Computed values

Ge(100)-(2×1), with one SH and one H on each dimer, and every SH on the same side of the row, band of the Si-S stretch of S bonded to Ge and Si (one mode per cell) at the reacting site after the step S-H* + SiMe3(NMe2) → S-SiMe3* + HNMe2, 1.3 nm² cell; DFT-PBEsol (remark: not checked against measurements; the product may have lower forms; rough, from few k-points); infrared intensity (per cell, summed over both in-plane directions) 13 km/mol
hydroxylated α-Al$_{2}$O$_{3}$(0001) with 5.1 terminal and 5.1 bridging OH per nm², reaction O-H* + GaMe3 → O-GaMe2* + CH4 (first ligand exchange), cell area 1.37 nm²; r2SCAN+rVV10; H-C distance at the transition state (a bond that the reaction forms) 1.44 Å; Ga-O distance at the transition state (a bond that the reaction forms) 2.07 Å; O-H distance at the transition state (a bond that the reaction breaks) 1.26 Å; Ga-C distance at the transition state (a bond that the reaction breaks) 2.14 Å; lower bound on the transition state's imaginary frequency 1219 cm-1
clean Al(111), surface Al atom (bonded to 7 Al, and to F of the adsorbate; 0.3 Å above the adsorbate-free surface's top heavy atom) beside reacted SF6 (split into F3S (with no bond to the surface) and 3 × F (on Al)), at a coverage of 0.91/nm²; r2SCAN+rVV10 (remark: other products may be lower); shortest bond length Al-Al 2.80 Å; longest bond length Al-Al 2.97 Å; bond length Al-F (to the adsorbate) 1.70 Å
splitting of BH$_{2}$OC(CH$_{3}$)(CHC(CH$_{3}$)(O))* on Ru(10$\bar{1}$1) into co-product adsorbates acetylacetonate (acac*) and BH$_{2}$*, acac: acetylacetonate; harmonic transition-state theory on r2SCAN+rVV10//rev-vdW-DF2 (remark: the same calculation in rev-vdW-DF2 missed its lab check on barriers; a lower, chelated state may have been missed); log10 of the forward rate constant in s⁻¹ (200 °C) 4.4; log10 of the forward rate constant in s⁻¹ (300 °C) 5.8; log10 of the forward rate constant in s⁻¹ (400 °C) 6.9
wurtzite aluminium nitride, pair made of Mg substituting for Al and Li substituting for Al (Mg$_{\mathrm{Al}}$–Li$_{\mathrm{Al}}$), ground-state configuration in each charge state; DFT-r2SCAN (remark: the spin is unsure; not checked against measurements); lowest principal value of the elastic dipole (positive if it expands the crystal) (charge 0) 7.3 eV; middle principal value of the elastic dipole (positive if it expands the crystal) (charge 0) 13.8 eV; highest principal value of the elastic dipole (positive if it expands the crystal) (charge 0) 14.4 eV
GaSb (space group F-43m) doped with 5.5×10²⁰ cm⁻³ Se occupying 3.12% of the Sb sublattice, ordered neutral dopants, r2SCAN+rVV10 lattice parameters of the pristine host, spin-orbit coupling neglected; LAK on r2SCAN geometries (remark: the same calculation in HSE06 missed its lab check); rise of the absorption edge (undoped host with as many electrons in rigid bands) 0.501 eV; optical effective mass (undoped host with as many electrons in rigid bands) 0.178 m_e; unscreened plasma energy (undoped host with as many electrons in rigid bands) 2.06 eV
inward diffusion of N at the Mo(100) surface, the most weakly bound atom of an adsorbed layer of 5.0 N atoms/nm² (4 per cell), with the others left on the surface, from its most stable site on the surface to that up to 2.15 Å deep; rev-vdW-DF2 + harmonic transition-state theory (remark: not checked against measurements); log10 of the rate constant in s⁻¹ (200 °C) -13.5; log10 of the rate constant in s⁻¹ (300 °C) -8.9; log10 of the rate constant in s⁻¹ (400 °C) -5.7
c-elemental silicon, pair made of a substitutional Se dopant and a substitutional Au dopant (Se$_{\mathrm{Si}}$–Au$_{\mathrm{Si}}$), N↑ − N↓ equivalent to 1 μB at q = 0 and 0 μB at q = -1; DFT-r2SCAN (remark: such energies were too low in their lab check); vertical photoionization energy (electron release from charge -1) 0.12 eV; vertical emission energy if radiative (hole capture at charge -1) 0.66 eV
adsorbate-free monoclinic ZrO$_{2}$(001) surface, ordered monolayer of the phosphonic acid C4H11O3P (R-PO(OH)2 → RPO3H* + H*, R = butyl, H* on a surface anion), 1-molecule cell, 3.73 molecules/nm²; rev-vdW-DF2; number of gauche bonds in the tails 0 per cell; mean number of bonds to the surface 3 per molecule; mean bond length from the molecule's O to the surface's Zr 2.27 Å
water-induced Ti–O bond scission in aqueous Ti(OH)$_{3}$-OTi(OH)$_{3}$ (a molecular model of TiO$_{2}$), hydrolytic cleavage in neat water with 4 additional explicit waters; r2SCAN-D4/SMD//B3LYP-D4 (remark: this method missed its lab check; the metal has fewer neighbors than in many solids, so may react far more easily than its film; the metal may hold too few waters; ωB97M-V's barriers on metals are below measured ones; forms with a further bridge, which can be much lower, were left out); Gibbs energy barrier at 25 °C (largest rise from the reactants or any minimum reached first) 47.5 kJ/mol; log10 of the Eyring rate per bond in s⁻¹ (25 °C, in pure water) 4.5
AlH2 adsorbed on Al-terminated D023-ZrAl3(110); RPBE//rev-vdW-DF2 (remark: the same calculation in rev-vdW-DF2 missed its lab check); formation energy (against Al(s) and H2(g)) -0.18 eV
Ir_Rh in RhAl(110) (Al/Rh-terminated, site depth 4.3 Å); BEEF-vdW on rescaled rev-vdW-DF2 geometries (remark: the same calculation in rev-vdW-DF2 missed its lab check on pure metals; run without spin, though it may be magnetic); substitution energy (Ir taken from solid Ir, Rh returned to solid Rh) 0.24 eV